Compound	System	Functional	Remark	Shortest bond length Si-Co [Å]	Longest bond length Si-Co [Å]	Bond length Si-S (to the adsorbate) [Å]
bare CoSi2(111), ending in a Si-Co-Si trilayer	surface Si atom (bonded to 3 Co, and to S of the adsorbate; 0.2 Å above the adsorbate-free surface's top heavy atom) beside adsorbed atomic S, coverage 0.91 per nm²	r2SCAN+rVV10	a bond of the surface opens	2.26	2.42	2.35